crystal	case	method	remark	result
hafnium at the coincidence-lattice interface of rhodium (111) with the titanium-terminated (111) face of TiN	on the highest-compression Rh site, 1 solute per 1.00 nm², 16:13 surface-cell ratio, 13.9° in-plane rotation, TiN under -0.4% and -0.4% strain	r2SCAN	not checked against measurements; an idealized interface, with no sites tried inside the TiN	segregation energy ΔE_seg from a bulk Rh substitutional site (negative if bound) 0.31 eV
Ti at the coincidence boundary between Rh (111) and hexagonal wurtzite AlN (000-1) terminated by N	on the highest-compression Rh site, 1 solute per 0.75 nm², 4:3 surface-cell ratio, 30° in-plane rotation, AlN under -0.1% and -0.1% strain	r2SCAN	not checked against measurements; an idealized interface, with no sites tried inside the AlN	segregation energy ΔE_seg from a bulk Rh substitutional site (negative if bound) -0.24 eV
Mg-doped Σ7 (321)[-111] symmetric tilt grain boundary in fcc Rh	substitutional at the most compressed Rh site, one solute per 0.81 nm²	r2SCAN	this method missed its lab check	segregation energy ΔE_seg from a bulk Rh substitutional site (negative if bound) 0.08 eV
Ni at the coincidence interface of Rh(111) with cubic (3C) SiC(111) terminated by Si	on the most open Rh position, 1 solute per 0.75 nm², 4:3 surface-cell ratio, 30° in-plane rotation, SiC under 0.7% and 0.7% strain	r2SCAN	not checked against measurements; an idealized interface, with no sites tried inside the SiC	segregation energy ΔE_seg from a bulk Rh substitutional site (negative if bound) -0.05 eV
Mo at the Rh/TaN coincidence phase boundary, (111) plane of Rh against the N-terminated (0001) plane of WC-type TaN	solute on an Rh site, 0.8 Å from the interface, 1.00 nm²/solute, 16:13 matched surface cells, rotated 13.9°, TaN strained by 1.5%/1.5%	r2SCAN	not checked against measurements; an idealized interface, with no sites tried inside the TaN	segregation energy ΔE_seg from a bulk Rh substitutional site (negative if bound) -0.25 eV
Mg at the coincidence interface of Rh(111) with bcc Ta(110)	substitutional solute, most open Rh site, 0.75 nm² of interface per solute atom, 6:5 commensurate surface cells, in-plane rotation 19.5°, tantalum strained -0.4% and -2.4%	r2SCAN	not checked against measurements; an idealized interface, with no sites tried inside the Ta	segregation energy ΔE_seg from a bulk Rh substitutional site (negative if bound) 0.85 eV
Nb at the coincidence interface of Rh(111) with Al-terminated α-Al2O3(0001)	one solute atom per 0.75 nm², matched at 3:1 surface cells, rotated by 30°, Al2O3 strained by -2.2% and -2.2%	PBEsol	not checked against measurements; an idealized interface, with no sites tried inside the Al2O3; the cell's two interfaces act on each other across the thin layer; a lower structure may exist	lowest segregation energy, referenced to a substitutional site in bulk Rh (negative values favour segregation) -0.33 eV